Calculated properties

BaO₇Si₂Zn₂ [Cmcm, No. 63], K-for-Ba substitution; r2SCAN with HSE06 band edges (remark: further charges may be stable); acceptor level (0/−1) above E_v: 1.20 eV; acceptor level (0/−1) below E_c: 4.07 eV
InTe [R3̄m, No. 166], In monovacancy; r2SCAN+rVV10 with HSE06 band edges (remark: further charges may be stable); acceptor level (0/−1) above E_v: 0.03 eV; acceptor level (0/−1) below E_c: 0.93 eV
CdCs₂Se₈Sn₃ [P2₁2₁2₁, No. 19], antisite Cd on the Sn sublattice, Wyckoff site 4a, x = 0.23, y = 0.43, z = 0.98; DD-RSH-CAM (remark: further charges may be stable); transition level (+2/0) above E_v: 0.98 eV; transition level (+2/0) below E_c: 1.63 eV; transition level (0/−2) above E_v: 1.71 eV; transition level (0/−2) below E_c: 0.90 eV
Y3AlO6 [Cmc21], F on O's site, site 8b at 0.16 0.02 0.27; HSE06; donor level (+1/0) above E_v: 5.41 eV; donor level (+1/0) below E_c: 0.67 eV